compound, space group, functional, computed band-gap energy [eV]
AgAlSTe, Cc, GW (G0W0@r2SCAN), 2.58
LiN3, R-3m, PBEsol, 3.61